Simulation summary

- Fe5 La2 Si4 (space group No. 69): r2SCAN meta-GGA asymptotic Curie temperature 891 K
- Cl6 In1 Na1 U1 (space group No. 163): r²SCAN+U electron occupation of the 5s subshell per indium atom 1.9, In 5s-band center vs. VBM (occupied states) -2.05 eV, electron occupation of the 5p subshell per indium atom 0.6, electron occupation of the 6d subshell per uranium atom 2.1, electron occupation of the 5f subshell per uranium atom 2.7, U 5f-band center vs. VBM (occupied states) -1.14 eV